Computed values

formula	space group	method	remark	mean electron effective mass [m_e]
CuInGa4Te8	P-42m	r2SCAN+rVV10	doubtful	0.23
PbCdSSe	C2/m	DFT (LDA)	doubtful	0.21
SnZrCl6	R-3	TASK	-	0.73
Co2P2SeS	P21	r2SCAN+rVV10	doubtful	3.56
Zn3ZrTi2N6	P31m	DFT-PBEsol	doubtful	2.25
CsRb3Te2	P-4m2	DFT-PBEsol	-	0.30
GaBiSe	P21/m	r2SCAN+D3(BJ)	doubtful	0.28
GaAl2SbP2	Cm	revTPSS	-	0.33